Simulation summary

Compound	System	Method	Remark	Thermochemical reaction threshold ΔE(0 K) [eV]
the gas-phase ion-pair formation e⁻ + SnMe2(OMe)2 → SnMe(OMe)2⁺ + CH3⁻ + e⁻	-	CCSD(T)//ωB97X-D3(BJ)	not checked against measurements	9.86
gas-phase dissociative electron attachment e⁻ + AsMe2(OSiMe3) → AsMe(OSiMe3)⁻ + CH3	-	PBE0-D3(BJ)//ωB97X-D3(BJ)	not checked against measurements	1.86
gas-phase dissociative electron attachment e⁻ + NbCl5(SMe2) → NbCl5⁻ + Me2S	-	PBE0-D3(BJ)//ωB97X-D3(BJ)	not checked against measurements	-2.26
gas-phase ion-pair formation e⁻ + WCl5(NHtBu) → WCl5⁻ + NHtBu⁺ (rearranged) + e⁻	-	r²SCAN-D4//ωB97X-D3(BJ)	not checked against measurements	4.16
gas-phase dissociative electron attachment e⁻ + Co(C2Me2)(CO)2(NO) → Co(C2Me2)(CO)2 + NO⁻	C2Me2: 2-butyne	PBE0-D3(BJ)//ωB97X-D3(BJ)	not checked against measurements	0.82
gas-phase dissociative electron attachment e⁻ + BH(tBu)2 → B(tBu)2⁻ + H	-	r²SCAN-D4//ωB97X-D3(BJ)	not checked against measurements; a ground state's spin is unsure	4.28
gas-phase ion-pair formation e⁻ + Mo(NMe2) → Mo⁻ + NMe2⁺ (rearranged) + e⁻	-	PBE0-D3(BJ)//ωB97X-D3(BJ)	not checked against measurements	7.65
gas-phase dissociative ionization e⁻ + Ti(vinyl)(NMe2)3 → Ti(vinyl)(NMe2)2⁺ + NMe2 + 2 e⁻	-	r²SCAN-D4//ωB97X-D3(BJ)	not checked against measurements	8.95
the gas-phase dissociative electron attachment e⁻ + VCl3(OtBu) → VCl2(OtBu) + Cl⁻	-	PBE0-D3(BJ)//ωB97X-D3(BJ)	not checked against measurements	-0.40
gas-phase dissociative electron attachment e⁻ + Ti(OMe)3(OSiMe3) → Ti(OMe)3 + OSiMe3⁻	-	B2GP-PLYP-D3(BJ)//ωB97X-D3(BJ)	not checked against measurements	2.07
gas-phase dissociative ionization e⁻ + RhCp(vtms)(CO) → RhCp(vtms)⁺ + CO + 2 e⁻	vtms: vinyltrimethylsilane	PBE0-D3(BJ)//ωB97X-D3(BJ)	not checked against measurements	8.08
gas-phase dissociative ionization e⁻ + Ru(acac)2(cod) → Ru(acac)2⁺ + cod + 2 e⁻	acac: acetylacetonato, cod: 1,5-cyclooctadiene	B2GP-PLYP-D3(BJ)//ωB97X-D3(BJ)	not checked against measurements	8.99
gas-phase dissociative electron attachment e⁻ + AsH(OiPr)2 → As(OiPr)2 + H⁻	-	ωB97M-V//ωB97X-D3(BJ)	not checked against measurements	2.12
the gas-phase dissociative ionization e⁻ + LaCp2(SH) → LaCp2 + SH⁺ + 2 e⁻	-	ωB97M-V//ωB97X-D3(BJ)	not checked against measurements	14.53
gas-phase dissociative electron attachment e⁻ + Zr(NMe2)3(SMe) → Zr(NMe2)2(SMe)⁻ + NMe2	-	B2GP-PLYP-D3(BJ)//ωB97X-D3(BJ)	not checked against measurements; a ground state's spin is unsure	3.67
gas-phase dissociative electron attachment e⁻ + Si(NH2)(NMe2)2 → Si(NH2)(NMe2) + NMe2⁻	-	CCSD(T)//ωB97X-D3(BJ)	not checked against measurements	1.34
gas-phase ion-pair formation e⁻ + CH2NMe2 → NMe2⁺ (rearranged) + CH2⁻ + e⁻	parent molecule: dimethylaminomethyl radical	PBE0-D3(BJ)//ωB97X-D3(BJ)	not checked against measurements	9.41
gas-phase dissociative electron attachment e⁻ + VHEt3 → VHEt2 + C2H5⁻	-	PBE0-D3(BJ)//ωB97X-D3(BJ)	not checked against measurements	2.11
gas-phase dissociative electron attachment e⁻ + Zr(OMe)4(OMe2) → Zr(OMe)4⁻ + Me2O	-	r²SCAN-D4//ωB97X-D3(BJ)	not checked against measurements	0.80
gas-phase dissociative ionization e⁻ + Mo(C2Me2)(CO)5 → Mo(C2Me2)(CO)4 + CO⁺ + 2 e⁻	C2Me2: 2-butyne	PBE0-D3(BJ)//ωB97X-D3(BJ)	not checked against measurements	14.95
gas-phase dissociative ionization e⁻ + SeMe(NHtBu) → Se(NHtBu) + CH3⁺ + 2 e⁻	-	ωB97M-V//ωB97X-D3(BJ)	not checked against measurements	12.00
gas-phase dissociative ionization e⁻ + AlMe2(NC4H8) → AlMe2⁺ + NC4H8 + 2 e⁻	ligand: pyrrolidino	CCSD(T)//ωB97X-D3(BJ)	not checked against measurements	10.29
the gas-phase dissociative ionization e⁻ + AsMe2(tBu) → AsMe2⁺ + tBu + 2 e⁻	-	B2GP-PLYP-D3(BJ)//ωB97X-D3(BJ)	not checked against measurements	10.26
ion-pair production in the gas phase (e + PCl<sub>2</sub>(NiPr<sub>2</sub>) → PCl(NiPr<sub>2</sub>)⁺ + Cl⁻ + e)	-	PBE0-D3(BJ)//ωB97X-D3(BJ)	not checked against measurements	6.39
gas-phase dissociative ionization e⁻ + BCl(NMe2)2 → BCl(NMe2) + NMe2⁺ (rearranged) + 2 e⁻	-	ωB97M-V//ωB97X-D3(BJ)	not checked against measurements	10.59
gas-phase dissociative electron attachment e⁻ + Hf(SiH3)(NMe2)3 → Hf(SiH3)(NMe2)2 + NMe2⁻	-	PBE0-D3(BJ)//ωB97X-D3(BJ)	not checked against measurements	3.83
gas-phase ion-pair formation e⁻ + YCp2(SH) → YCp(SH)⁺ + Cp⁻ + e⁻	-	PBE0-D3(BJ)//ωB97X-D3(BJ)	not checked against measurements	8.23
the gas-phase dissociative ionization e⁻ + MoO2H(iPr-amd) → Mo(O)H(iPr-amd) + O⁺ + 2 e⁻	iPr-amd: N,N'-diisopropylacetamidinato	r²SCAN-D4//ωB97X-D3(BJ)	not checked against measurements; a ground state's spin is unsure	20.27
gas-phase dissociative electron attachment e⁻ + BMe2(CH2Ph) → BMe(CH2Ph)⁻ + CH3	-	r²SCAN-D4//ωB97X-D3(BJ)	not checked against measurements	3.98
the gas-phase dissociative ionization e⁻ + PtCpMe3 → PtMe3⁺ + Cp + 2 e⁻	-	ωB97M-V//ωB97X-D3(BJ)	not checked against measurements	9.83
gas-phase dissociative ionization of CoCl<sub>2</sub>(thf) forming the CoCl<sub>2</sub>⁺ ion and neutral tetrahydrofuran plus 2 e⁻	thf: tetrahydrofuran	PBE0-D3(BJ)//ωB97X-D3(BJ)	not checked against measurements	11.38
gas-phase dissociative ionization e⁻ + Co(tBu-dad)2 → Co(tBu-dad)⁺ + tBu-dad + 2 e⁻	tBu-dad: 1,4-di-tert-butyl-1,4-diazabutadiene	r²SCAN-D4//ωB97X-D3(BJ)	not checked against measurements	8.99